formula & symmetry & case & method & remark & result \\
\hline
Pt2Ag3 & I4/mmm & (001) surface, 10.3 Å film & r2SCAN+SOC & - & density of states N(E) averaged over approximately E$_F$ ± 0.2 eV 0.542 states/eV per atom \\
In2VO5 & Cmcm & (001) surface, 5.1 Å film & r2SCAN+D3(BJ)-ATM & - & magnetic moment per atom 0.10 μB per atom \\
TaMo$_7$ & R$\bar{3}$m & substitutional vanadium impurity at the Mo site (site 2 of 4), 1 of 28 replaced & PET-MAD-S 1.6 (machine-learned potential) & - & substitution energy -0.42 eV \\
Sr$_2$Pd$_3$AlSi$_4$ & C222 & - & PBEsol & - & density of states N(E) averaged over approximately E$_F$ ± 0.4 eV 0.370 states/eV per atom \\
Zr2Nb2CN3 & R3m & (11-20) surface, 6.4 Å film & HSE06 & - & calculated E$_{gap}$ 0.00 eV \\
NbW$_3$Si$_8$ & P4/mmm & neutral W vacancy (V$_{W}$) (site 2 of 2), pure-element reservoirs, 48-atom supercell & SCAN & doubtful: it includes the strain energy of another functional's geometry & E$_f$ 3.78 eV \\
WMo9 & P4/mmm & (110) surface, 4.4 Å film & r2SCAN & doubtful & density of states N(E) averaged over approximately E$_F$ ± 0.2 eV 0.822 states/eV per atom \\
YHOSe & P2$_1$/m & (110) surface plane, 12.5 Å thick & LDA & doubtful: it includes the strain energy of another functional's geometry & γ$_{surf}$ 1.00 J/m2 \\